DFT results

Q: What does DFT-r2SCAN give for Zn(OH)₂·H₂O (Cc, #9)?
A: The largest coupling of a longitudinal thickness vibration is 7.1 %, the largest longitudinal piezoelectric strain coefficient is 9.2 pC/N, the largest longitudinal piezoelectric stress coefficient is 0.50 C/m², the largest transverse coefficient e31,f of a clamped film is 0.37 C/m², the largest longitudinal piezoelectric voltage coefficient is 175.6 mV m/N and the largest harvesting figure e31,f²/ε is 2.7 GPa.

Task: estimate the DFT-r2SCAN result for AlMg₂NaSe₄ (Pmn2₁, #31).
Answer: largest coupling of a longitudinal thickness vibration 4.9 %, largest longitudinal piezoelectric strain coefficient 13.4 pC/N, largest longitudinal piezoelectric stress coefficient 0.44 C/m², largest transverse coefficient e31,f of a clamped film 0.47 C/m², largest longitudinal piezoelectric voltage coefficient 191.3 mV m/N and largest harvesting figure e31,f²/ε 3.4 GPa

Task: estimate the DFT-r2SCAN result for 4H-SiC.
Answer: largest coupling of a longitudinal thickness vibration 0.0 %, largest longitudinal piezoelectric strain coefficient 0.2 pC/N, largest longitudinal piezoelectric stress coefficient 0.12 C/m², largest transverse coefficient e31,f of a clamped film 0.05 C/m², largest longitudinal piezoelectric voltage coefficient 2.4 mV m/N and largest harvesting figure e31,f²/ε 0.0 GPa

Task: estimate the r2SCAN+rVV10 result for K₃SbSeS₃ (R3c, #161).
Answer: largest coupling of a longitudinal thickness vibration 29.1 %, largest longitudinal piezoelectric stress coefficient 0.75 C/m², largest transverse coefficient e31,f of a clamped film 1.05 C/m², largest longitudinal piezoelectric voltage coefficient 796.3 mV m/N, largest harvesting figure e31,f²/ε 9.3 GPa and largest coupling of a shear thickness vibration 53.2 %